First-principles data

Q: What does rev-vdW-DF2 give for the transition state for B diffusion into Mo(111) (θ_B = 1.9 atoms/nm², between the lowest surface minimum and the lowest subsurface minimum at depth ≤ 2.15 Å) (remark: a whole plane shifted sideways, so it may depend on the slab's size)?
A: The height of B above the clean surface's top atoms is -1.84 Å, the distance from B to the nearest Mo is 2.07 Å and the Bader charge of B is -0.72 e.